First-principles data

Calculations on TbVO3 (Pnma) with r2SCAN+U yield an E_f of -3.31 eV atom⁻¹. With r²SCAN, we obtain for the strontium rhodium hafnium oxide Sr2RhHfO6 (P21/c) an E_f of -2.75 eV atom⁻¹. With r²SCAN, we obtain for Zr3Rh3Ga intermetallic (Cmcm) an E_f of -0.80 eV atom⁻¹. With r2SCAN+U, we obtain for the copper iron gallium oxide CuFeGa4O8 (I-4m2) an E_f of -1.86 eV atom⁻¹.